Simulation summary

Compound & Method & Remark & 0 K thermochemical threshold energy [eV] \\
\hline
Ga(SH)(g) + e⁻ → Ga(g) + SH⁻(g) & ωB97M-V//ωB97X-D3(BJ) & not checked against measurements & 1.27 \\
the gas-phase dissociative ionization e⁻ + BaS → Ba + S⁺ + 2 e⁻ & B2GP-PLYP-D3(BJ)//ωB97X-D3(BJ) & not checked against measurements & 14.68 \\
gas-phase dissociative ionization e⁻ + AlMe2(OiPr) → AlMe(OiPr) + CH3⁺ + 2 e⁻ & CCSD(T)//ωB97X-D3(BJ) & not checked against measurements & 13.35 \\
F⁺ fragment ion production via e⁻ + TeF$_{5}$ → TeF$_{4}$ + F⁺ + 2e⁻ in the gas phase & CCSD(T)//ωB97X-D3(BJ) & not checked against measurements & 19.05 \\
electron-impact ion-pair formation from gas-phase CClI$_{2}$ giving CI$_{2}$⁺ and Cl⁻ & ωB97M-V//ωB97X-D3(BJ) & not checked against measurements & 7.78 \\
dissociative electron capture by BCl$_{2}$(OH) in the gas phase giving BCl$_{2}$ + OH⁻ & ωB97M-V//ωB97X-D3(BJ) & not checked against measurements & 4.66 \\
electron-impact cracking of SiHFBr gas to SiHF⁺ + Br + 2e⁻ & r2SCAN-D4//ωB97X-D3(BJ) & not checked against measurements & 12.28 \\
gas-phase dissociative ionization e⁻ + SiH3(CH2tBu) → SiH3 + CH2tBu⁺ (rearranged) + 2 e⁻ & CCSD(T)//ωB97X-D3(BJ) & not checked against measurements & 10.22 \\